- Ce<sub>3</sub>Y<sub>5</sub>O<sub>13</sub> (#148), (40-41) surface plane: r2SCAN work function 3.55 eV
- Fe<sub>5</sub>Pt<sub>4</sub>Au (#123), (1 0 5) surface plane: r2SCAN work function 4.87 eV
- VSi<sub>2</sub> (#139), (0 0 1) surface plane: r2SCAN work function 4.11 eV; vs observed: VSi2 (P6222): work function 3.2 eV (298 K)
- Ba<sub>4</sub>Ir<sub>9</sub>O<sub>27</sub> (#164), (0001) surface plane: r2SCAN work function 3.78 eV